First-principles data

When the (110) surface of LaCoPdP2 (space group P4/nmm) (8.2 Å film) is calculated with HSE12 (remark: doubtful: it includes the strain energy of another functional's geometry), the surface energy is 1.41 J m⁻².

When the (001) facet of YPo (space group Fm-3m) (6.2 Å thick film) is calculated with LDA (remark: doubtful: it includes the strain energy of another functional's geometry), the surface energy is 0.38 J m⁻².

When the (010) facet of monoclinic Ba2BiSbO6 (12.0 Å thick film) is calculated with PBEsol, the surface energy is 0.86 J m⁻².

We ran MACE-MPA-0 (machine-learned potential) on the (10-10) facet of Sc2CoAl3 (space group P63/mmc) (9.1 Å thick film) and found that its surface energy is 1.49 J m⁻².

When the (11-20) facet of Eu2PI (space group R-3m) (4.3 Å thick film) is calculated with PBEsol, the surface energy is 0.71 J m⁻².

We ran PBEsol on the (100) facet of GaAlN2 (space group Pna21) (8.2 Å thick film) and found that its surface energy is 2.02 J m⁻².

When the (101) facet of La4YGa5 (space group P4/mmm) (7.2 Å thick film) is calculated with HSE06 (remark: doubtful: it includes the strain energy of another functional's geometry), the surface energy is 1.08 J m⁻².

When the (100) facet of IrPdZnSn (space group I-4m2) (10.3 Å thick film) is calculated with LDA (remark: doubtful: it includes the strain energy of another functional's geometry), the surface energy is 1.75 J m⁻².